Simulation summary

wurtzite aluminum nitride, defect pair of calcium incorporated on the aluminum sublattice and scandium incorporated on the aluminum sublattice, charge 0, spin 1/2, about C1 symmetry, nucleus: N with 4 Al at 1.85 to 1.90 Å, 2.78 Å from the atom with the most spin by DD-PBE0 on HSE06 geometries => a$_{iso}$(¹⁴N) 4.10 MHz, ¹⁴N anisotropic hyperfine constant b (A∥ = a + 2b) 3.74 MHz, ¹⁴N quadrupole coupling constant e²qQ/h -0.12 MHz, spin-up minus spin-down electron count in the atom's Voronoi cell 0.065 electrons
hexagonal boron nitride, defect pair of magnesium incorporated on the boron sublattice and a nitrogen vacancy, at the measured lattice, charge -1, spin 1/2, about Cs symmetry, nucleus: N with 3 B at 1.47 Å and 1 Mg at 2.34 Å, 4.09 Å from the atom with the most spin by r2SCAN on HSE06 geometries (remark: in a test radical the isotropic part was over 25% off the all-electron value) => a$_{iso}$(¹⁴N) 3.83 MHz, ¹⁴N anisotropic hyperfine constant b (A∥ = a + 2b) 0.59 MHz
wurtzite GaN [P63mc], Li on Ga's site next to P on N's site, charge -1, spin 1/2, about C3v symmetry, nucleus: N with 3 Ga at 1.89 to 1.90 Å and 1 Li at 1.96 Å, 3.1 Å from the atom with the most spin, mean of 3 alike by r2SCAN on HSE06 geometries (remark: in a test radical the isotropic part was over 25% off the all-electron value) => a$_{iso}$(¹⁴N) 14.0 MHz, ¹⁴N anisotropic hyperfine constant b (A∥ = a + 2b) 4.87 MHz